DFT results

COS on Si(100)-(2×1) with each dimer atom capped by a single H, molecular adsorbate, areal density 0.85 nm⁻² by r²SCAN+rVV10 (remark: at best metastable, as a reacted form is lower in r2SCAN+rVV10) -> shortest nonbonded distance from adsorbate O to surface Si 3.48 Å, largest change in S-C bond length on adsorption -0.002 Å, largest change in C-O bond length on adsorption 0.001 Å